DFT results

At the rev-vdW-DF2 level, F(ads) on CoAl(110), Al/Co-terminated shows a closest F(ads)–Al(surf) contact of 1.79 Å and a closest F(ads)–Co(surf) contact of 2.11 Å. According to rev-vdW-DF2, F(ads) on RuAl(100) (Al termination, C precoverage 7.4 nm⁻²) (1.07 nm² cell) (remark: the surface itself rearranges; the layer rearranges into a lower form than its reference; the layer has a lower arrangement that the search missed; the search may have missed a lower arrangement of the layer) has a closest F(ads)–Al(surf) contact of 1.70 Å. At the r2SCAN+rVV10 level, HF adsorbed on AlN(0001), F-terminated at θ = 3/4 with respect to top Al (coverage 1.00 per nm², intact) (remark: partly dissociated, with a bond stretched by over 18%; the slab has an unscreened polarization field; a bond of the surface opens) shows a shortest bond length between an F atom of the adsorbate and an Al atom of the surface of 1.77 Å, a shortest bond length between an H atom of the adsorbate and an F atom of the surface of 1.14 Å, a shortest F-H···F hydrogen bond length, from surface H to acceptor F of 1.16 Å and a largest Δr(F–H) upon adsorption of 0.243 Å. At the r2SCAN+rVV10 level, HF adsorbed at the a-Al$_2$O$_3$ surface with an F density of 7.2 per nm² (coverage 0.90 per nm², intact) (remark: one small patch, and a learned potential made the glass; the surface is metastable, as it has a lower form; at best metastable, as a reacted form is lower in r2SCAN+rVV10; a bond of the surface opens) shows a shortest bond length between an F atom of the adsorbate and an Al atom of the surface of 1.91 Å, a shortest H···F hydrogen-bond distance in F-H···F, adsorbate as donor of 1.38 Å and a largest Δr(F–H) upon adsorption of 0.105 Å. According to rev-vdW-DF2, atomic F adsorbed on bare Al(111) (coverage 0.91 per nm²) has a shortest bond length between an F atom of the adsorbate and an Al atom of the surface of 1.70 Å. According to vdW-DF2, F2 adsorbed on bare NiAl(110) (coverage 1.08 per nm², reacted: split into 2 × F (on Al), 1 F-F bond opened) has a shortest bond length between an F atom of the adsorbate and an Al atom of the surface of 1.89 Å. At the rev-vdW-DF2 level, HF adsorbed on Al/Ir-terminated IrAl(110) shows a closest F(ads)–Al(surf) contact of 2.19 Å and an intramolecular F–H bond length of the adsorbed species of 0.98 Å.